Within DFT (PBE), the orthorhombic Ga4Th3 (010) surface (space group Immm, no. 71) is found to have a γ_surf of 0.98 J/m2. Within r²SCAN+rVV10, the tetragonal Co2CsP2 (001) surface (space group I4/mmm, no. 139) (alternative termination, non-spin-polarized) is found to have a γ_surf of 0.88 J/m2.